DFT results

Ti (P63/mmc), free-standing 0.46 nm thick (0001) film, 2 atomic layers, 300 K, current along [1-100] by RPBE on rescaled r²SCAN geometries (remark: not checked against measurements) => width-normalized ballistic conductance 3.05 G₀/nm, conductance per unit cross-section in the ballistic limit 0.505 ×10¹⁵ S/m², Sharvin conductance per unit area relative to the bulk value 0.839, conductivity relative to bulk at the same constant relaxation time 0.654, ballistic conductance fraction max(G↑, G↓)/(G↑ + G↓) 50 %
Al2Sc (Fd-3m), free-standing 1.83 nm thick (100) film, 19 atomic layers, both faces Al-terminated, 300 K, current along the less conductive in-plane <110> axis by RPBE on rescaled r²SCAN geometries (remark: not checked against measurements) => Sharvin conductance per unit width with E$_{F}$ shifted by -0.2 eV 9.46 G₀/nm, Sharvin conductance per unit width with E$_{F}$ shifted by -0.1 eV 9.20 G₀/nm, Sharvin conductance per unit width with E$_{F}$ shifted by +0.1 eV 8.07 G₀/nm, Sharvin conductance per unit width with E$_{F}$ shifted by +0.2 eV 7.90 G₀/nm
Al$_{3}$Hf (I4/mmm, No. 139), free-standing (112) nanofilm (thickness 1.88 nm), D0_22, 8 atomic layers thick, T = 300 K, transport along [1$\bar{1}$0] by r²SCAN (remark: not checked against measurements) => width-normalized ballistic conductance 7.33 G₀/nm, conductance per unit cross-section in the ballistic limit 0.302 ×10¹⁵ S/m², Sharvin conductance per unit area relative to the bulk value 0.650, conductivity relative to bulk at the same constant relaxation time 0.395
Pd$_{2}$Si (P$\bar{6}$2m, No. 189), free-standing (0001) nanofilm (thickness 0.19 nm), 1-atomic-layer film, top and bottom Pd/Si-terminated, cut placed 1.75 Å above the next Pd/Si plane, 300 K, transport direction [11$\bar{2}$0] by r²SCAN (remark: not checked against measurements) => Sharvin conductance per unit width with E$_{F}$ shifted by +0.1 eV 3.81 G₀/nm
Ni (Fm$\bar{3}$m, No. 225), free-standing (111) nanofilm (thickness 2.2 nm), 11-atomic-layer film with current flowing along [10$\bar{1}$] at 300 K by RPBE on rescaled PBEsol geometries (remark: not checked against measurements) => width-normalized ballistic conductance 44.4 G₀/nm, conductance per unit cross-section in the ballistic limit 1.53 ×10¹⁵ S/m², Sharvin conductance per unit area relative to the bulk value 0.875, conductivity relative to bulk at the same constant relaxation time 0.838, relative contribution of the majority spin channel to the total ballistic conductance 33 %
OsSi (Pm$\bar{3}$m, No. 221), free-standing (110) nanofilm (thickness 0.62 nm), 3-atomic-layer film with current flowing along [001] at 300 K by PBEsol on rescaled r²SCAN geometries (remark: not checked against measurements) => width-normalized ballistic conductance 8.25 G₀/nm, conductance per unit cross-section in the ballistic limit 1.03 ×10¹⁵ S/m², Sharvin conductance per unit area relative to the bulk value 2.31, conductivity relative to bulk at the same constant relaxation time 1.07
NbAs (I41md), free-standing 2.95 nm thick (001) film, 20 atomic layers, unlike faces with the top one Nb-terminated, with 8.3 F atoms/nm² adsorbed in an ordered layer on the top face, 300 K, current along the more conductive in-plane <100> axis by r²SCAN (remark: not checked against measurements) => Sharvin conductance per unit width with E$_{F}$ shifted by -0.2 eV 13.7 G₀/nm, Sharvin conductance per unit width with E$_{F}$ shifted by -0.1 eV 11.7 G₀/nm, Sharvin conductance per unit width with E$_{F}$ shifted by +0.1 eV 6.34 G₀/nm, Sharvin conductance per unit width with E$_{F}$ shifted by +0.2 eV 6.20 G₀/nm
HfSi$_{2}$ (Cmcm, No. 63), free-standing (110) nanofilm (thickness 0.47 nm), [1$\bar{1}$0] transport at 300 K, 8-atomic-layer slab with two Si-terminated surfaces, each cleaved 0.38 Å above the underlying Si layer by r²SCAN (remark: not checked against measurements) => Sharvin conductance per unit width with E$_{F}$ shifted by -0.2 eV 2.23 G₀/nm, Sharvin conductance per unit width with E$_{F}$ shifted by -0.1 eV 2.08 G₀/nm, Sharvin conductance per unit width with E$_{F}$ shifted by +0.1 eV 2.09 G₀/nm, Sharvin conductance per unit width with E$_{F}$ shifted by +0.2 eV 2.36 G₀/nm
AlPt (P2$_{1}$3, No. 198), free-standing (100) nanofilm (thickness 0.73 nm), 6 atomic planes, top and bottom Al/Pt-terminated and truncated 0.92 Å above the next Al/Pt plane, ordered O adatoms on the top face at a coverage of 4.2 nm⁻², 300 K, in-plane transport along the less conducting <100> axis by r²SCAN (remark: not checked against measurements) => Sharvin conductance per unit width with E$_{F}$ shifted by -0.2 eV 3.13 G₀/nm, Sharvin conductance per unit width with E$_{F}$ shifted by -0.1 eV 2.79 G₀/nm, Sharvin conductance per unit width with E$_{F}$ shifted by +0.1 eV 2.38 G₀/nm, Sharvin conductance per unit width with E$_{F}$ shifted by +0.2 eV 1.88 G₀/nm
Al$_{3}$Os$_{2}$ (I4/mmm, No. 139), free-standing (001) nanofilm (thickness 2.12 nm), 15 atomic layers thick, terminated on each side by Al 1.26 Å above the next Os plane before relaxation, current in the [110] direction at 300 K by RPBE on rescaled r²SCAN geometries (remark: not checked against measurements) => width-normalized ballistic conductance 14.3 G₀/nm, conductance per unit cross-section in the ballistic limit 0.516 ×10¹⁵ S/m², Sharvin conductance per unit area relative to the bulk value 0.927, conductivity relative to bulk at the same constant relaxation time 1.04
Ta2N (P-3m1), free-standing 1.78 nm thick (10-10) film, 20 atomic layers, both faces Ta-terminated and cut 0.89 Å above the next Ta layer, 300 K, current along [0001] by RPBE on rescaled r²SCAN geometries (remark: not checked against measurements; functionals differ widely on its moments) => width-normalized ballistic conductance 15.3 G₀/nm, conductance per unit cross-section in the ballistic limit 0.663 ×10¹⁵ S/m², Sharvin conductance per unit area relative to the bulk value 0.742, conductivity relative to bulk at the same constant relaxation time 0.415
Pt (Fm$\bar{3}$m, No. 225), free-standing (111) nanofilm (thickness 0.68 nm), slab of 3 atomic layers, ordered F adlayer (7.5 atoms/nm²) on the top surface, 300 K, transport along [1$\bar{2}$1] by PBEsol (remark: not checked against measurements) => width-normalized ballistic conductance 14.3 G₀/nm, conductance per unit cross-section in the ballistic limit 1.63 ×10¹⁵ S/m², Sharvin conductance per unit area relative to the bulk value 0.754, conductivity relative to bulk at the same constant relaxation time 0.630, ballistic conductance normalized to the clean-film value in the same crystallographic direction 0.904
Al$_{3}$Ru$_{2}$ (I4/mmm, No. 139), free-standing (001) nanofilm (thickness 1.43 nm), 10 atomic layers thick, terminated on each side by Al 1.26 Å above the next Ru plane before relaxation, current in the [010] direction at 300 K by RPBE on rescaled r²SCAN geometries (remark: not checked against measurements) => Sharvin conductance per unit width with E$_{F}$ shifted by -0.2 eV 10.1 G₀/nm, Sharvin conductance per unit width with E$_{F}$ shifted by -0.1 eV 9.43 G₀/nm, Sharvin conductance per unit width with E$_{F}$ shifted by +0.1 eV 8.47 G₀/nm, Sharvin conductance per unit width with E$_{F}$ shifted by +0.2 eV 7.99 G₀/nm
Al$_{3}$Ti (I4/mmm, No. 139), free-standing (001) nanofilm (thickness 3.21 nm), D0₂₂ structure, 15 atomic layers, Al-terminated on both faces, 300 K, current along [010] by PBEsol on rescaled r²SCAN geometries (remark: not checked against measurements) => Sharvin conductance per unit width with E$_{F}$ shifted by -0.2 eV 20.0 G₀/nm, Sharvin conductance per unit width with E$_{F}$ shifted by -0.1 eV 17.6 G₀/nm, Sharvin conductance per unit width with E$_{F}$ shifted by +0.1 eV 15.9 G₀/nm, Sharvin conductance per unit width with E$_{F}$ shifted by +0.2 eV 15.4 G₀/nm
Al$_{2}$Cu (I4/mcm, No. 140), free-standing (100) nanofilm (thickness 0.8 nm), 8-layer slab, Al-terminated on both sides, outermost Al–Al interlayer spacing 1.09 Å before relaxation, ordered Cl adlayer on the top surface at 3.5 atoms/nm², transport along [010] at 300 K by PBEsol on rescaled r²SCAN geometries (remark: not checked against measurements) => Sharvin conductance per unit width with E$_{F}$ shifted by -0.2 eV 7.23 G₀/nm, Sharvin conductance per unit width with E$_{F}$ shifted by -0.1 eV 7.66 G₀/nm, Sharvin conductance per unit width with E$_{F}$ shifted by +0.1 eV 7.97 G₀/nm, Sharvin conductance per unit width with E$_{F}$ shifted by +0.2 eV 7.72 G₀/nm
CoSi (P2$_{1}$3, No. 198), free-standing (110) nanofilm (thickness 0.62 nm), 12 atomic planes, Si termination top and bottom (cut 0.58 Å above the next Co/Si plane), top face with an ordered H layer of 3.7 nm⁻², 300 K, I ∥ [001] by PBEsol on rescaled r²SCAN geometries (remark: not checked against measurements; functionals differ widely on its moments) => Sharvin conductance per unit width with E$_{F}$ shifted by -0.2 eV 2.10 G₀/nm, Sharvin conductance per unit width with E$_{F}$ shifted by -0.1 eV 2.76 G₀/nm, Sharvin conductance per unit width with E$_{F}$ shifted by +0.1 eV 2.90 G₀/nm, Sharvin conductance per unit width with E$_{F}$ shifted by +0.2 eV 2.89 G₀/nm